Calculated properties

When a superlattice of alternating (110) layers of rock-salt MgO and BeO (7 and 1 cation planes in turn, stress-free, space group Pm, pseudocubic axes a ≤ b, single domain at 0 K and fixed strain) is calculated with r2SCAN+rVV10 with PBEsol's Born charges and ε∞ (remark: not checked against measurements; r2SCAN+rVV10 misses the rise in permittivity seen in real (Be,Mg)O films), the k value normal to the layers between fields of ±1 MV/cm is 8.90, the polarization change ΔP⊥ under 1 MV/cm applied normal to the layers is 0.70 μC/cm² and the volumetric energy density on charging to 1 MV cm⁻¹ perpendicular to the layer planes is 0.35 J/cm³.
We ran PBEsol on (Nd, F) co-doped rutile TiO₂ with 1 Nd replacing Ti and 1 F replacing O in 8 formula units (configuration: lowest energy found, geometry: stress-free, space group: P1, axes: ideal rutile with a ≤ b, single domain, 0 K, fixed strain) (remark: the same calculation in r2SCAN+rVV10 missed its lab check; the rutile cell is partly reconstructed; the cell is polar, so this may be a frozen ferroelectric's response; undoped rutile TiO2 comes out much too soft) and found that its differential permittivity along c averaged over fields from −1 to +1 MV/cm is 47.4, its field-induced polarization at 1 MV/cm along c (stiffer field polarity) is 4.07 μC/cm², its capacitive energy density on charging to 1 MV/cm along +c or −c, whichever is dielectrically stiffer is 2.02 J/cm³, its induced dipole moment per unit volume at 1 MV/cm along +c or −c, whichever is dielectrically softer is 4.14 μC/cm² and its dielectric energy storage density at 1 MV/cm along the more polarizable of the +c and −c directions is 2.07 J/cm³.
When rutile-structured TiO₂ with 2 yttrium substituted for titanium and 1 missing oxygen atom per 8 formula units (most stable configuration found, (001)-oriented film, 0% in-plane biaxial strain, Imm2 symmetry, axes of the ideal rutile cell (a ≤ b), monodomain at 0 K and fixed strain) is calculated with PBEsol (remark: the same calculation in r2SCAN+rVV10 missed its lab check; undoped rutile TiO2 comes out much too soft), the through-thickness large-signal dielectric constant κ for a ±1 MV/cm field swing is 45.4, the induced polarization along the film normal at E = 1 MV/cm is 3.93 μC/cm² and the out-of-plane energy storage density at 1 MV/cm is 1.96 J/cm³.
We ran PBEsol on perovskite-type CaTiO₃ (monodomain P1̄ phase under 0% (110) epitaxial strain, pseudocubic axes chosen so that a ≤ b, 0 K, lattice vectors fixed) (remark: the same calculation in r2SCAN+rVV10 missed its lab check; r2SCAN+rVV10 overestimates undoped CaTiO3's permittivity) and found that its through-thickness large-signal dielectric constant κ for a ±1 MV/cm field swing is 223, its induced polarization along the film normal at E = 1 MV/cm is 19.65 μC/cm² and its out-of-plane energy storage density at 1 MV/cm is 6.36 J/cm³.